DFT results

compound  symmetry  functional  lowest plasma frequency of any direction [eV]  highest plasma frequency of any direction [eV]  root-mean-square Fermi velocity [10⁵ m/s]  resistivity times mean free path [10⁻¹⁶ Ω m²]  resistivity times mean free path, along the best axis [10⁻¹⁶ Ω m²]  resistivity times mean free path, along the worst axis [10⁻¹⁶ Ω m²]
trigonal TlPd$_{2}$Te$_{3}$  P-3m1  r²SCAN  0.94  1.00  4.06  224.0  196.4  240.9
trigonal La$_{4}$Cu$_{2}$S$_{3}$  P-3m1  r²SCAN  2.87  3.56  4.24  19.5  17.4  26.0
hexagonal SnNb$_{3}$S$_{6}$  P6$_{3}$22  r²SCAN  0.70  2.72  3.79  37.2  25.8  315.8